First-principles data

| Formula | Space group | System | Method | Remark | Result |
|---|---|---|---|---|---|
| SrSbS2I | #11 | (1 1 0) facet, film thickness 12.6 Å | PET-OMat-S (machine-learned potential) | doubtful: the cells may differ in a second way, such as a distortion that only some of them made, so their differences needn't come from the stated change | surface energy 0.10 J/m2 |
| 2H-tin disulfide | #164 | lithium at the tin position (LiSn), 1 out of 9 | rVV10 | - | net spin moment of the cell 0.925 μB; largest spin moment on one atom 0.113 μB |
| LaOsGe3 | I4mm | (100) surface, 4.4 Å film | rMS-RPBEl | doubtful: it includes the strain energy of another functional's geometry | surface energy 1.20 J/m2 |
| BaSi2 (barium disilicide) | #191 | (10-11) facet, film thickness 17.3 Å | r2SCAN+SOC | - | work function 3.07 eV |
| In4BiTe2 | I41/amd | Cl substituting for Te, 1 in 8 | WC | doubtful: it includes the strain energy of another functional's geometry | substitution energy -0.59 eV |
| Hg3STe2 | Imm2 | (100) surface, 4.5 Å film | DFT-LDA | - | electron affinity 3.81 eV |
| ordered Hf0.6Zr0.4Se1.2Te0.8 | #156 | - | rVV10 | - | density of states within about 0.4 eV of the Fermi level 0.260 states/eV per atom |
| La2Pd3Zn6 | #189 | (10-10) facet, film thickness 13.2 Å | HISS | doubtful: it includes the strain energy of another functional's geometry | surface energy 1.08 J/m2 |
| ordered Cd0.4Hg0.2Zn0.4S | #8 | - | GGA-PBEsol | - | volume 22.5 Å³/atom |
| LaRhGa4SiGe | #99 | - | DFT-LDA | - | density of states within about 0.4 eV of the Fermi level 0.339 states/eV per atom; energy of mixing from LaRhGa4Si2 and LaRhGa4Ge2 in the P4/mmm structure 0.983 meV/atom |
| Ti5NbAl6 | #71 | neutral aluminum vacancy (VAl) (next to 4 Al, 1 Nb and 7 Ti), 36-atom supercell, referenced to the pure elements | r2SCAN meta-GGA | - | formation energy 3.10 eV |
| RuP3 | #2 | tin at the phosphorus position (SnP) (site 4 of 6), 1 out of 36 | GGA-PBEsol | - | substitution energy 2.53 eV |